[PBEsol] monoclinic SiSn (Cm): V/N = 26.7 A^3/atom